Computed values

Y$_2$Sc$_2$Si$_3$ (P$\bar{6}$m2, No. 187); DFT-PBEsol; min. optical phonon freq. at Γ (imag. as negative) 55.06 cm-1